Calculated properties

second intermediate in the aqueous cleavage of the Si-O bond of Si-OH at a corner of the cube Si8O12, whose other corners bear H (a cluster model of SiO2) by HF with H3O⁺, 3 further explicit waters, etchant at 1 mol/L, its parts already together, associative path; at this point: adduct | ωB97M-V/SMD//B3LYP-D4 | Wiberg index of the scissile Si–O bond to the leaving group: 0.48 | net atomic charge of the silicon centre from intrinsic atomic orbitals: 1.91 e | IAO charge q(O) of the leaving atom: -0.69 e | Wiberg bond order (WBO) of the new silicon–fluorine bond: 0.40
the second transition state in the aqueous cleavage of the Si-O bond of Si(OSi(OH)3)2F-OSi(OH)3 (a cluster model of SiO2) by water, 3 further explicit waters, in pure water, associative path; at this point: H transfer | ωB97M-V/SMD//B3LYP-D4 | Wiberg index of the scissile Si–O bond to the leaving group: 0.67 | net atomic charge of the silicon centre from intrinsic atomic orbitals: 1.95 e | IAO charge q(O) of the leaving atom: -1.02 e